Relaxed structures from a DFT study of Ni on Ga's site in GaAl7N8 (Cm)

They can include metastable forms and reference structures, such as a clean host or a free molecule. Learned potentials proposed many of the starting structures, and made any amorphous part.

A periodic cell (Al28Ga3N32Ni, charge +2, net moment 1 μB), relaxed in HSE06 with forces of up to 0.11 eV/Å left:
64
Lattice="-5.0094 -6.2314 -5.3961 5.0094 -6.2314 5.3961 -5.0098 -6.2314 5.3975" pbc="T T T"
Al -5.033 -7.764 -2.651
N -4.393 -9.334 -1.854
Al -2.496 -9.335 -1.814
N -4.415 -6.228 -1.786
Al -2.509 -6.228 -1.802
Al -2.496 -3.12 -1.816
N -1.845 -12.459 0.002
N -6.978 -9.362 0
Ga -5.007 -9.346 -0.008
N -1.91 -9.338 -0.01
N -1.953 -6.228 -0.006
Ga -0.012 -6.228 -0.009
N -1.909 -3.118 -0.012
N 0.573 -10.958 0.9
Al -7.462 -10.929 0.898
N -4.366 -10.942 0.902
Al -2.478 -10.853 0.932
N -4.398 -7.756 0.921
Al -2.502 -7.78 0.901
N 0.614 -7.841 0.914
Al -2.5 -4.675 0.901
N 0.615 -4.614 0.913
N 0.575 -1.499 0.899
N -6.915 -14.009 2.687
Al -5.001 -14.007 2.688
N -1.904 -14.021 2.712
N -6.914 -10.91 2.686
Al -5 -10.913 2.688
N -1.904 -10.898 2.712
Al -0.023 -10.923 2.746
Al -5.027 -7.822 2.679
N -1.905 -7.781 2.7
Al 0.006 -7.79 2.697
N -1.905 -4.675 2.701
Al 0.007 -4.665 2.695
N 0.617 -9.354 3.542
Al 2.529 -6.228 3.533
N -4.417 -15.572 3.585
Al -2.512 -15.584 3.59
N -4.395 -12.46 3.559
Al -2.502 -12.46 3.607
N -4.416 -9.348 3.584
Al -2.512 -9.335 3.59
N -4.423 -6.229 3.593
Al -2.456 -6.229 3.593
N 0.628 -6.227 3.595
Al -5.039 -15.558 5.35
Al -5.038 -9.361 5.348
N -1.913 -12.459 5.401
Al -0.007 -12.459 5.408
N -1.967 -9.325 5.397
Ga 0.003 -9.341 5.388
Ni -4.98 -6.228 5.354
N -1.885 -6.228 5.382
Al 0.021 -6.229 5.383
Al -2.498 -14.019 6.292
Al -2.497 -10.899 6.294
N 0.613 -10.931 6.316
Al -2.451 -7.759 6.294
Al 2.532 -7.836 6.328
N 0.645 -7.746 6.298
N -1.901 -14.024 8.089
N -1.9 -10.894 8.091
Al -0.017 -10.865 8.075

A periodic cell (Al28Ga3N32Ni, charge +1, net moment 2 μB), relaxed in HSE06 with forces of up to 0.15 eV/Å left:
64
Lattice="-5.0094 -6.2314 -5.3961 5.0094 -6.2314 5.3961 -5.0098 -6.2314 5.3975" pbc="T T T"
Al -5.014 -7.779 -2.678
N -4.388 -9.343 -1.843
Al -2.49 -9.337 -1.81
N -4.414 -6.23 -1.793
Al -2.509 -6.23 -1.807
Al -2.49 -3.121 -1.81
N -1.881 -12.458 0.005
N -6.968 -9.361 0.003
Ga -5.004 -9.349 -0.003
N -1.903 -9.332 -0.008
Al -5.008 -6.23 0.01
N -1.954 -6.23 -0.007
Ga -0.004 -6.23 -0.002
N -1.902 -3.127 -0.008
Al -7.502 -10.919 0.899
N -4.363 -10.945 0.909
Al -2.467 -10.856 0.927
N 0.57 -10.895 0.904
N -4.394 -7.759 0.923
Al -2.498 -7.782 0.905
N 0.617 -7.824 0.917
Al -2.497 -4.677 0.905
N 0.618 -4.636 0.917
N 0.576 -1.567 0.904
N -6.912 -14.012 2.686
Al -4.999 -14.013 2.693
N -1.897 -14.024 2.712
N -6.912 -10.91 2.686
Al -4.999 -10.91 2.693
N -1.899 -10.898 2.714
Al -0.007 -10.912 2.72
Al -5.014 -7.807 2.696
N -1.902 -7.781 2.706
Al 0.01 -7.789 2.697
N -1.902 -4.678 2.707
Al 0.01 -4.671 2.697
Al 2.529 -6.229 3.546
N -4.414 -15.571 3.59
Al -2.509 -15.582 3.595
N -4.389 -12.462 3.557
Al -2.492 -12.462 3.605
N -4.414 -9.352 3.59
Al -2.509 -9.34 3.595
N 0.622 -9.349 3.553
N -4.423 -6.231 3.583
Al -2.482 -6.23 3.602
N 0.624 -6.23 3.603
Al -5.016 -15.562 5.378
N -1.904 -12.461 5.402
Al -5.014 -9.36 5.378
N -1.957 -9.331 5.399
Ga 0.006 -9.342 5.393
Ni -4.977 -6.229 5.395
N -1.897 -6.23 5.394
Al 0.012 -6.23 5.391
Al -2.497 -14.02 6.295
Al -2.497 -10.902 6.295
N 0.617 -10.932 6.32
Al -2.493 -7.773 6.295
Al 2.544 -7.834 6.322
N 0.649 -7.746 6.305
N -1.898 -14.024 8.093
N -1.898 -10.897 8.093
Al -0.005 -10.884 8.092

A periodic cell (Al28Ga3N32Ni, net moment 3 μB), relaxed in HSE06 with forces of up to 0.11 eV/Å left:
64
Lattice="-5.0094 -6.2314 -5.3961 5.0094 -6.2314 5.3961 -5.0098 -6.2314 5.3975" pbc="T T T"
Al -5.008 -7.78 -2.7
N -4.386 -9.341 -1.842
Al -2.487 -9.342 -1.805
N -4.415 -6.23 -1.794
Al -2.51 -6.23 -1.807
Al -2.487 -3.117 -1.805
N -6.963 -9.35 -0.002
Ga -5.008 -9.345 -0.002
N -1.904 -9.34 -0.003
Al -5.007 -6.23 0.007
N -1.956 -6.229 -0.002
Ga -0.003 -6.23 -0.004
N -1.904 -3.119 -0.003
Al -7.504 -10.915 0.901
N -4.381 -10.932 0.916
Al -2.481 -10.898 0.902
N 0.617 -10.88 0.914
N -4.395 -7.756 0.926
Al -2.499 -7.79 0.906
N 0.615 -7.823 0.913
Al -2.499 -4.669 0.906
N 0.615 -4.636 0.913
N 0.617 -1.579 0.914
N -6.905 -14.013 2.699
Al -5.002 -14.018 2.694
N -1.898 -14.024 2.704
N -6.905 -10.909 2.698
Al -5.002 -10.905 2.694
N -1.898 -10.898 2.704
Al 0.002 -10.911 2.696
Al -5.01 -7.789 2.709
N -1.896 -7.789 2.702
Al 0.007 -7.79 2.696
N -1.896 -4.67 2.702
Al 0.007 -4.67 2.696
N -4.414 -15.573 3.594
Al -2.509 -15.578 3.591
N -4.384 -12.461 3.557
Al -2.485 -12.461 3.595
N -4.414 -9.349 3.594
Al -2.509 -9.344 3.591
N 0.623 -9.35 3.554
N -4.385 -6.23 3.566
Al -2.485 -6.23 3.601
N 0.603 -6.23 3.589
Al 2.513 -6.23 3.588
Al -5.009 -15.584 5.391
N -1.905 -12.461 5.399
Al -5.009 -9.338 5.391
N -1.954 -9.341 5.394
Ga 0.001 -9.346 5.394
Ni -5.003 -6.23 5.395
N -1.885 -6.23 5.395
Al 0.023 -6.23 5.394
N 3.07 -6.229 5.392
Al -2.498 -14.018 6.299
Al -2.499 -10.904 6.299
N 0.614 -10.935 6.321
Al -2.494 -7.776 6.297
N 0.629 -7.759 6.312
Al 2.528 -7.793 6.299
N -1.9 -14.019 8.094
N -1.9 -10.903 8.094
Al 0 -10.902 8.105

A periodic cell (Al28Ga3N32Ni, charge -1, net moment 2 μB), relaxed in HSE06:
64
Lattice="-5.0094 -6.2314 -5.3961 5.0094 -6.2314 5.3961 -5.0098 -6.2314 5.3975" pbc="T T T"
Al -5.001 -7.788 -2.705
N -4.381 -9.351 -1.829
Al -2.485 -9.346 -1.8
N -4.414 -6.23 -1.793
Al -2.512 -6.23 -1.804
Al -2.485 -3.113 -1.8
Al -4.989 -12.461 0.002
Ga -5.013 -9.355 -0.004
N -6.962 -9.347 -0.003
N -1.899 -9.345 0.002
Al -4.997 -6.23 0.004
N -1.957 -6.23 0.001
Ga -0.004 -6.23 -0.005
N -1.899 -3.114 0.002
Al -7.53 -10.909 0.909
N -4.395 -10.929 0.928
Al -2.484 -10.918 0.899
N -4.396 -7.771 0.903
Al -2.501 -7.797 0.905
N 0.615 -7.81 0.911
Al -2.502 -4.663 0.905
N 0.615 -4.65 0.911
N 0.628 -10.829 0.961
N 0.628 -1.631 0.961
N -6.9 -14.013 2.708
Al -5.001 -14.02 2.703
N -1.899 -14.024 2.708
N -6.9 -10.909 2.708
Al -5.001 -10.903 2.703
N -1.899 -10.898 2.708
Al 0.009 -10.903 2.691
Al -5 -7.778 2.692
N -1.887 -7.798 2.696
Al 0.012 -7.792 2.695
N -1.887 -4.661 2.696
Al 0.012 -4.668 2.695
N -4.354 -6.23 3.452
N -4.415 -15.579 3.595
Al -2.51 -15.578 3.592
N -4.381 -12.461 3.561
Al -2.481 -12.461 3.595
N -4.415 -9.343 3.595
Al -2.51 -9.344 3.592
N 0.628 -9.34 3.567
Al -2.494 -6.23 3.583
N 0.591 -6.23 3.585
Al 2.51 -6.23 3.606
Al -4.997 -15.595 5.408
N -1.899 -12.461 5.401
Al -4.997 -9.327 5.408
N -1.953 -9.343 5.393
Ga -0.003 -9.335 5.392
Ni -4.986 -6.23 5.362
N -1.898 -6.23 5.395
N 3.005 -6.23 5.393
Al -2.501 -14.019 6.299
Al -2.501 -10.903 6.299
N 0.613 -10.92 6.299
Al -2.52 -7.782 6.305
N 0.614 -7.761 6.324
Al 2.526 -7.773 6.295
N -1.899 -14.018 8.091
N -1.899 -10.904 8.091
Al 0.009 -10.913 8.089

A periodic cell (Al28Ga3N32Ni, charge -2, net moment 1 μB), relaxed in HSE06:
64
Lattice="-5.0094 -6.2314 -5.3961 5.0094 -6.2314 5.3961 -5.0098 -6.2314 5.3975" pbc="T T T"
Al -4.988 -7.784 -2.729
N -4.382 -9.355 -1.825
Al -7.512 -9.347 -1.806
Al -2.488 -9.347 -1.804
N -4.412 -6.233 -1.78
Al -2.512 -6.233 -1.8
Al -2.485 -3.117 -1.796
Ga -5.012 -9.355 -0.005
N -6.955 -9.348 -0.007
N -1.909 -9.338 0.001
Al -4.997 -6.231 0.018
N -1.961 -6.231 0.007
Ga -0.006 -6.236 -0.006
N -1.901 -3.122 0.005
Al -7.521 -10.915 0.913
N -4.403 -10.921 0.936
Al -2.485 -10.92 0.891
N -4.401 -7.778 0.908
Al -2.507 -7.798 0.91
N 0.608 -7.815 0.898
Al -2.51 -4.665 0.913
N 0.61 -4.657 0.899
N 0.671 -10.772 1.013
N 0.654 -1.668 0.972
N -6.894 -14.011 2.712
Al -4.999 -14.023 2.703
N -1.891 -14.025 2.708
N -6.89 -10.914 2.72
Al -4.997 -10.906 2.707
N -1.895 -10.902 2.707
Al 0.017 -10.907 2.695
Al -4.997 -7.781 2.713
N -1.875 -7.809 2.693
Al 0.018 -7.803 2.686
N -1.879 -4.662 2.696
Al 0.015 -4.667 2.686
N -4.317 -6.255 3.413
N -4.402 -15.571 3.591
N -4.374 -12.465 3.56
Al -2.474 -12.465 3.592
N -4.408 -9.355 3.595
Al -2.506 -9.348 3.591
N 0.63 -9.339 3.584
Al -2.488 -6.239 3.592
N 0.583 -6.234 3.565
Al 2.509 -6.229 3.605
Ni -5.091 -18.501 5.266
Al -5.001 -15.637 5.4
N -1.9 -12.465 5.402
Al -4.99 -9.304 5.411
N -1.947 -9.346 5.388
Ga -0.003 -9.34 5.405
N -1.871 -6.23 5.397
Al 0.051 -6.232 5.395
N 2.897 -6.231 5.388
Al -2.51 -14.028 6.297
Al -2.507 -10.899 6.294
N 0.606 -10.922 6.317
Al -2.536 -7.776 6.297
N 0.614 -7.771 6.332
Al 2.533 -7.773 6.291
N -1.901 -14.025 8.087
N -1.907 -10.903 8.082
Al 0.007 -10.935 8.141

A periodic cell (Al28Ga3N32Ni, charge -3), relaxed in HSE06 with forces of up to 0.13 eV/Å left:
64
Lattice="-5.0094 -6.2314 -5.3961 5.0094 -6.2314 5.3961 -5.0098 -6.2314 5.3975" pbc="T T T"
Al -4.985 -7.782 -2.723
Al -7.511 -9.358 -1.804
N -4.379 -9.343 -1.807
Al -2.493 -9.336 -1.804
N -4.42 -6.23 -1.768
Al -2.522 -6.23 -1.794
Al -2.492 -3.122 -1.803
N -6.824 -12.461 0.014
Al -4.888 -12.461 0.005
N -6.958 -9.359 -0.014
Ga -5.018 -9.34 0.016
N -1.915 -9.329 0.006
Al -5.002 -6.229 0.038
N -1.971 -6.23 0.012
Ga -0.014 -6.231 -0.006
N -1.915 -3.13 0.006
Al 0.006 -3.037 0.006
N -2.204 -12.461 0.081
Al -7.544 -10.933 0.898
Al -2.486 -10.896 0.92
N -4.413 -7.768 0.941
Al -2.517 -7.791 0.93
N 0.601 -7.817 0.882
Al -2.517 -4.668 0.93
N 0.602 -4.645 0.882
N -4.401 -10.9 0.953
N 0.66 -10.799 0.986
N 0.661 -1.665 0.988
N -6.897 -13.999 2.72
Al -5.006 -14.027 2.711
N -1.889 -14.03 2.724
N -6.897 -10.922 2.72
Al -5.006 -10.895 2.711
N -1.889 -10.892 2.724
Al 0.025 -10.91 2.673
N -1.833 -7.814 2.691
Al 0.057 -7.799 2.686
Al 0.058 -4.661 2.686
N -1.833 -4.645 2.691
Al -5.024 -7.732 2.798
N -4.173 -6.231 3.379
N -4.403 -15.568 3.597
N -4.378 -12.461 3.557
Al -2.476 -12.461 3.589
N -4.404 -9.354 3.598
Al -2.501 -9.332 3.591
N 0.631 -9.349 3.588
Al -2.393 -6.229 3.604
N 0.623 -6.23 3.562
Al 2.625 -6.229 3.638
Al -5.004 -15.658 5.401
N -1.907 -12.461 5.398
Ga -0.008 -9.351 5.412
N -1.948 -9.332 5.381
Al -2.521 -14.038 6.278
Al -2.521 -10.885 6.278
N 0.597 -10.923 6.338
Al -2.534 -7.759 6.294
N 0.609 -7.791 6.349
Al 2.524 -7.794 6.316
N -1.936 -14.057 8.048
N -1.938 -10.864 8.046
Al -0.017 -10.959 8.197
Ni -0.335 -12.448 10.292

A periodic cell (Al28Ga3N32Ni, charge +1, net moment 4 μB), relaxed in HSE06:
64
Lattice="-5.0094 -6.2314 -5.3961 5.0094 -6.2314 5.3961 -5.0098 -6.2314 5.3975" pbc="T T T"
Al -5.014 -7.775 -2.681
N -4.386 -9.338 -1.849
Al -2.489 -9.339 -1.809
N -4.413 -6.23 -1.795
Al -2.507 -6.23 -1.806
Al -2.492 -3.119 -1.806
Ni -10.007 -12.457 0
N -6.892 -12.461 0.002
N -1.907 -12.457 0
N -6.969 -9.354 0.002
Ga -5.009 -9.344 -0.008
N -1.906 -9.338 -0.004
Al -5.006 -6.233 0.011
N -1.952 -6.229 -0.006
Ga -0.004 -6.229 -0.005
N -1.907 -3.119 -0.002
Al -7.486 -10.918 0.898
N -4.38 -10.933 0.911
Al -2.491 -10.873 0.918
N 0.586 -10.892 0.903
N -4.397 -7.759 0.928
Al -2.501 -7.782 0.906
N 0.613 -7.824 0.918
Al -2.499 -4.677 0.906
N 0.615 -4.634 0.916
N 0.609 -1.565 0.887
N -6.906 -14.013 2.692
Al -4.998 -14.012 2.695
N -1.894 -14.024 2.704
N -6.912 -10.908 2.69
Al -5.001 -10.912 2.694
N -1.897 -10.898 2.704
Al -0.008 -10.913 2.726
Al -5.019 -7.811 2.697
N -1.898 -7.788 2.703
Al 0.008 -7.791 2.699
N -1.898 -4.671 2.703
Al 0.008 -4.668 2.697
N -4.414 -15.574 3.59
Al -2.509 -15.579 3.593
N -4.386 -12.461 3.558
Al -2.491 -12.461 3.598
N -4.416 -9.351 3.59
N 0.622 -9.352 3.554
Al -2.51 -9.342 3.595
N -4.384 -6.242 3.598
Al -2.455 -6.23 3.603
N 0.612 -6.229 3.593
Al 2.513 -6.226 3.563
Al -5.019 -15.556 5.372
N -1.904 -12.462 5.399
Al -5.021 -9.364 5.373
N -1.954 -9.339 5.397
Ga 0.004 -9.348 5.395
Al 0.025 -6.229 5.391
Al -2.501 -14.018 6.298
Al -2.499 -10.904 6.297
N 0.614 -10.939 6.329
Al -2.469 -7.775 6.295
N 0.632 -7.756 6.309
Al 2.523 -7.811 6.315
N -1.899 -14.019 8.097
N -1.894 -10.901 8.095
Al -0.005 -10.886 8.1

A periodic cell (Al28Ga3N32Ni, charge +3), relaxed in DD-RSH-CAM with forces of up to 0.16 eV/Å left:
64
Lattice="-5.0094 -6.2314 -5.3961 5.0094 -6.2314 5.3961 -5.0098 -6.2314 5.3975" pbc="T T T"
Al -5.052 -7.768 -2.633
N -4.4 -9.333 -1.864
Al -7.529 -9.367 -1.797
Al -2.51 -9.341 -1.82
N -4.427 -6.241 -1.783
Al -2.517 -6.242 -1.805
Al -2.511 -3.141 -1.82
N -6.972 -9.373 0.002
Ga -5.003 -9.35 -0.008
N -1.921 -9.337 -0.009
N -1.962 -6.24 -0.01
Ga -0.021 -6.241 -0.011
N -1.92 -3.145 -0.011
N 0.562 -11.002 0.835
N 0.562 -1.479 0.835
N -4.36 -10.953 0.898
Al -7.426 -10.94 0.888
Al -2.487 -10.838 0.94
N 0.601 -7.859 0.919
Al -2.516 -7.776 0.911
Al -2.516 -4.705 0.911
N 0.602 -4.623 0.918
N -4.411 -7.756 0.955
N -6.92 -14.021 2.678
Al -5.001 -14.007 2.684
N -1.907 -14.038 2.71
N -6.921 -10.924 2.679
Al -5.001 -10.938 2.684
N -1.908 -10.906 2.709
Al -5.053 -7.872 2.698
N -1.918 -7.79 2.71
Al -0.001 -7.813 2.697
N -1.917 -4.693 2.711
Al -0.001 -4.669 2.696
Al -0.043 -10.946 2.763
N 0.609 -9.381 3.532
Al 2.508 -6.24 3.504
N -4.425 -15.571 3.584
N -4.4 -12.472 3.559
Al -2.515 -12.472 3.603
N -4.425 -9.375 3.584
Al -2.519 -9.347 3.601
Al -2.408 -6.242 3.626
N 0.622 -6.241 3.584
N -4.443 -6.241 3.733
Al -5.059 -15.536 5.329
Al -5.059 -9.409 5.329
N -1.923 -12.474 5.401
Al -0.017 -12.473 5.423
Ga 0.006 -9.364 5.388
N -1.963 -9.341 5.399
Ni -5.008 -6.242 5.395
N -1.851 -6.24 5.398
Al 0.052 -6.242 5.379
N 3.221 -6.242 5.392
Al -2.513 -14.038 6.289
N 0.599 -10.958 6.35
Al -2.512 -10.909 6.288
Al 2.524 -7.876 6.337
Al -2.416 -7.773 6.283
N 0.651 -7.762 6.295
N -1.909 -14.038 8.092
N -1.909 -10.906 8.091
Al -0.043 -10.842 8.093

A periodic cell (Al28Ga3N32Ni, charge +3), relaxed in DD-RSH-CAM with forces of up to 0.17 eV/Å left:
64
Lattice="-5.0094 -6.2314 -5.3961 5.0094 -6.2314 5.3961 -5.0098 -6.2314 5.3975" pbc="T T T"
Al -5.038 -7.79 -2.648
N -4.402 -9.352 -1.846
Al -2.51 -9.347 -1.813
N -4.428 -6.241 -1.798
Al -2.52 -6.239 -1.798
Al -2.509 -3.136 -1.809
N -6.977 -9.367 0
Ga -5.006 -9.359 -0.008
N -1.919 -9.344 -0.009
N -1.96 -6.244 -0.002
Ga -0.024 -6.24 -0.015
N -1.919 -3.138 -0.005
Al -7.435 -10.928 0.906
N -4.376 -10.949 0.907
Al -2.49 -10.86 0.929
N 0.602 -10.9 0.899
N -4.404 -7.762 0.929
Al -2.509 -7.789 0.909
N 0.609 -7.846 0.921
Al -2.51 -4.697 0.905
N 0.608 -4.636 0.924
N 0.601 -1.583 0.899
N -6.919 -14.02 2.698
Al -5.003 -14.011 2.689
N -1.907 -14.036 2.704
N -6.918 -10.922 2.695
Al -5.002 -10.934 2.691
N -1.906 -10.912 2.706
Al -0.027 -10.922 2.748
Al -5.053 -7.865 2.67
N -1.914 -7.798 2.71
Al -0.001 -7.808 2.699
N -1.915 -4.681 2.706
Al -0.001 -4.675 2.702
N -4.401 -6.241 3.549
Al 2.499 -6.243 3.531
N -4.433 -15.577 3.583
Al -2.526 -15.588 3.595
N -4.396 -12.473 3.559
Al -2.503 -12.474 3.604
N -4.433 -9.367 3.584
Al -2.526 -9.358 3.591
N 0.608 -9.36 3.551
Al -2.399 -6.238 3.607
N 0.602 -6.243 3.599
Al -5.052 -15.547 5.346
Al -5.052 -9.4 5.346
N -1.918 -12.47 5.402
Al -0.014 -12.473 5.406
Ga 0.004 -9.356 5.389
N -1.968 -9.346 5.392
Ni -4.966 -6.241 5.391
N -1.892 -6.244 5.4
Al 0.027 -6.239 5.396
N 3.137 -6.239 5.392
Al -2.503 -14.029 6.294
N 0.604 -10.953 6.326
Al -2.504 -10.912 6.295
Al -2.428 -7.789 6.305
N 0.631 -7.763 6.301
Al 2.517 -7.85 6.323
N -1.915 -14.038 8.096
N -1.916 -10.911 8.097
Al -0.044 -10.849 8.067

A periodic cell (Al28Ga3N32Ni, charge +2, net moment 1 μB), relaxed in DD-RSH-CAM:
64
Lattice="-5.0094 -6.2314 -5.3961 5.0094 -6.2314 5.3961 -5.0098 -6.2314 5.3975" pbc="T T T"
Al -5.028 -7.776 -2.652
N -4.388 -9.338 -1.849
Al -2.495 -9.338 -1.815
N -4.419 -6.228 -1.794
Al -2.512 -6.228 -1.802
Al -2.495 -3.118 -1.815
N -1.92 -12.459 0.016
N -6.973 -9.359 0
Ga -5.003 -9.343 -0.01
N -1.914 -9.337 -0.006
N -1.953 -6.228 -0.007
N -1.914 -3.119 -0.007
Al -7.453 -10.92 0.905
N -4.381 -10.938 0.907
Al -2.496 -10.851 0.937
N 0.592 -10.902 0.913
N -4.399 -7.756 0.917
Al -2.506 -7.776 0.902
N 0.613 -7.835 0.917
Al -2.506 -4.68 0.903
N 0.614 -4.621 0.916
N 0.593 -1.554 0.913
N -6.908 -14.009 2.692
Al -4.998 -14.005 2.694
N -1.902 -14.025 2.711
N -6.908 -10.91 2.692
Al -4.998 -10.914 2.694
N -1.902 -10.893 2.711
Al -0.019 -10.911 2.745
Al -5.017 -7.816 2.675
N -1.899 -7.787 2.698
Al 0.005 -7.797 2.696
N -1.899 -4.669 2.698
Al 0.005 -4.659 2.696
N 0.621 -9.35 3.547
Al 2.513 -6.228 3.52
N -4.421 -15.572 3.586
Al -2.515 -15.584 3.594
N -4.388 -12.459 3.559
Al -2.498 -12.459 3.603
N -4.421 -9.347 3.586
Al -2.515 -9.335 3.595
N -4.393 -6.228 3.563
Al -2.45 -6.228 3.58
N 0.618 -6.228 3.594
Al -5.045 -9.375 5.35
Ni -4.954 -6.228 5.316
Al -5.045 -15.544 5.35
Ga -5.021 -12.459 5.383
N -1.911 -12.46 5.401
Al -0.002 -12.459 5.405
N -1.964 -9.329 5.397
Ga 0.006 -9.344 5.387
N -1.894 -6.228 5.387
Al 0.023 -6.228 5.387
Al -2.499 -14.022 6.293
Al -2.499 -10.897 6.293
N 0.611 -10.932 6.312
Al -2.443 -7.768 6.301
Al 2.513 -7.837 6.333
N 0.629 -7.75 6.303
N -1.895 -14.02 8.09
N -1.895 -10.899 8.09
Al -0.007 -10.871 8.071

A periodic cell (Al28Ga3N32Ni, net moment 3 μB), relaxed in DD-RSH-CAM with forces of up to 0.10 eV/Å left:
64
Lattice="-5.0094 -6.2314 -5.3961 5.0094 -6.2314 5.3961 -5.0098 -6.2314 5.3975" pbc="T T T"
Al -5.004 -7.786 -2.702
N -4.383 -9.344 -1.843
Al -2.486 -9.345 -1.805
N -4.415 -6.23 -1.801
Al -2.51 -6.23 -1.807
Al -2.486 -3.115 -1.805
N -6.965 -9.348 -0.003
Ga -5.008 -9.345 -0.003
N -1.902 -9.344 -0.001
Al -5.005 -6.23 0.003
N -1.956 -6.229 -0.003
N -1.902 -3.114 -0.002
Al -7.506 -10.909 0.905
N -4.386 -10.935 0.919
Al -2.489 -10.902 0.901
N 0.615 -10.886 0.91
N -4.392 -7.755 0.921
Al -2.498 -7.791 0.904
N 0.618 -7.823 0.916
Al -2.498 -4.668 0.904
N 0.617 -4.637 0.916
N 0.615 -1.573 0.91
N -6.905 -14.014 2.701
Al -5.002 -14.018 2.697
N -1.896 -14.022 2.7
N -6.905 -10.908 2.701
Al -5.002 -10.904 2.697
N -1.896 -10.899 2.7
Al 0.005 -10.905 2.694
Al -5.005 -7.786 2.702
N -1.897 -7.791 2.7
Al 0.007 -7.79 2.696
N -1.897 -4.669 2.701
Al 0.007 -4.67 2.696
N -4.414 -15.577 3.596
Al -2.508 -15.577 3.59
N -4.382 -12.461 3.555
Al -2.484 -12.461 3.594
N -4.414 -9.346 3.596
Al -2.509 -9.345 3.591
N 0.626 -9.347 3.553
N -4.388 -6.23 3.57
Al -2.486 -6.23 3.594
N 0.598 -6.23 3.592
Al 2.505 -6.23 3.591
Al -5.005 -15.582 5.397
Ga -5.01 -12.461 5.395
N -1.904 -12.461 5.398
Al -5.005 -9.34 5.398
N -1.956 -9.344 5.394
Ga 0.002 -9.345 5.393
Ni -5 -6.23 5.394
N -1.899 -6.23 5.395
Al 0.014 -6.23 5.396
N 3.078 -6.229 5.392
Al -2.497 -14.017 6.3
Al -2.498 -10.905 6.301
N 0.617 -10.937 6.317
Al -2.497 -7.782 6.301
N 0.623 -7.756 6.315
Al 2.52 -7.788 6.297
N -1.897 -14.016 8.097
N -1.896 -10.906 8.097
Al 0.005 -10.906 8.098

A periodic cell (Al28Ga3N32Ni, charge -1, net moment 2 μB), relaxed in DD-RSH-CAM:
64
Lattice="-5.0094 -6.2314 -5.3961 5.0094 -6.2314 5.3961 -5.0098 -6.2314 5.3975" pbc="T T T"
Al -4.998 -7.795 -2.706
N -4.379 -9.354 -1.828
Al -2.483 -9.348 -1.8
N -4.414 -6.23 -1.798
Al -2.512 -6.23 -1.805
Al -2.484 -3.112 -1.8
Al -4.99 -12.461 0.004
Ga -5.011 -9.354 -0.005
N -6.961 -9.344 -0.005
N -1.899 -9.347 0.003
Al -4.995 -6.23 0.001
N -1.957 -6.23 0
N -1.899 -3.112 0.003
Al -7.529 -10.902 0.91
N -4.403 -10.929 0.931
Al -2.494 -10.919 0.899
N -4.394 -7.769 0.901
Al -2.501 -7.796 0.903
N 0.616 -7.806 0.914
Al -2.501 -4.664 0.903
N 0.616 -4.653 0.914
N 0.635 -10.81 0.967
N 0.635 -1.65 0.967
N -6.9 -14.014 2.71
Al -5.002 -14.019 2.704
N -1.898 -14.024 2.707
N -6.899 -10.908 2.71
Al -5.002 -10.904 2.704
N -1.898 -10.898 2.706
Al 0.012 -10.896 2.69
Al -4.997 -7.776 2.688
N -1.886 -7.8 2.694
Al 0.012 -7.792 2.695
N -1.886 -4.66 2.694
Al 0.012 -4.667 2.695
N -4.347 -6.23 3.444
N -4.416 -15.58 3.594
Al -2.511 -15.578 3.592
N -4.378 -12.461 3.559
Al -2.479 -12.461 3.593
N -4.417 -9.343 3.595
Al -2.511 -9.345 3.592
N 0.63 -9.336 3.568
Al -2.49 -6.23 3.579
N 0.585 -6.23 3.585
Al 2.501 -6.23 3.607
Al -4.993 -15.588 5.412
Ga -5.011 -12.461 5.392
N -1.897 -12.461 5.4
Al -4.993 -9.334 5.412
N -1.952 -9.347 5.391
Ga -0.002 -9.337 5.391
Ni -4.986 -6.23 5.37
N -1.903 -6.23 5.396
N 2.985 -6.23 5.393
Al -2.501 -14.018 6.299
Al -2.501 -10.904 6.299
N 0.615 -10.922 6.297
Al -2.519 -7.789 6.306
N 0.607 -7.762 6.327
Al 2.516 -7.771 6.295
N -1.897 -14.017 8.092
N -1.897 -10.906 8.091
Al 0.012 -10.915 8.084

A periodic cell (Al28Ga3N32Ni, charge -2, net moment 1 μB), relaxed in DD-RSH-CAM with forces of up to 0.12 eV/Å left:
64
Lattice="-5.0094 -6.2314 -5.3961 5.0094 -6.2314 5.3961 -5.0098 -6.2314 5.3975" pbc="T T T"
Al -4.986 -7.79 -2.726
N -4.378 -9.358 -1.825
Al -7.513 -9.347 -1.806
Al -2.486 -9.349 -1.804
N -4.411 -6.233 -1.783
Al -2.511 -6.233 -1.799
Al -2.484 -3.116 -1.796
Ga -5.011 -9.355 -0.006
N -6.954 -9.345 -0.008
N -1.907 -9.341 0.003
Al -4.994 -6.231 0.015
N -1.961 -6.231 0.007
N -1.901 -3.121 0.006
Al -7.52 -10.91 0.915
N -4.409 -10.921 0.939
Al -2.495 -10.922 0.891
N -4.4 -7.777 0.904
Al -2.508 -7.798 0.909
N 0.609 -7.812 0.901
Al -2.512 -4.665 0.912
N 0.61 -4.658 0.902
N 0.68 -10.753 1.022
N 0.658 -1.683 0.982
N -6.893 -14.012 2.714
Al -4.999 -14.022 2.705
N -1.891 -14.025 2.707
N -6.888 -10.914 2.722
Al -4.998 -10.907 2.709
N -1.894 -10.902 2.705
Al 0.021 -10.902 2.696
Al -4.992 -7.779 2.707
N -1.875 -7.812 2.692
Al 0.017 -7.803 2.686
N -1.879 -4.659 2.694
Al 0.015 -4.666 2.686
N -4.309 -6.254 3.394
N -4.403 -15.572 3.591
N -4.371 -12.465 3.56
Al -2.472 -12.465 3.591
N -4.409 -9.355 3.594
Al -2.507 -9.349 3.591
N 0.633 -9.336 3.584
Al -2.487 -6.239 3.586
N 0.576 -6.234 3.565
Al 2.5 -6.23 3.605
Ni -5.085 -18.503 5.27
Al -4.996 -15.631 5.405
Ga -5.013 -12.466 5.391
N -1.898 -12.464 5.403
Al -4.988 -9.308 5.414
N -1.947 -9.348 5.387
Ga -0.003 -9.34 5.403
N -1.875 -6.23 5.397
Al 0.049 -6.233 5.398
N 2.874 -6.232 5.387
Al -2.511 -14.028 6.297
Al -2.508 -10.899 6.295
N 0.606 -10.922 6.312
Al -2.537 -7.78 6.299
N 0.607 -7.772 6.335
Al 2.525 -7.772 6.291
N -1.9 -14.023 8.087
N -1.905 -10.905 8.082
Al 0.012 -10.937 8.133
